Computed values

Task: estimate the OFR2 result for AlGaIr4Fe2 (P4/mmm, #123).
Answer: DOS within ~0.4 eV of E_F 0.689 states/eV per atom, near-E_F spin polarization -64.99 % and maximum spin magnetic moment on a single atom 3.205 Bohr magnetons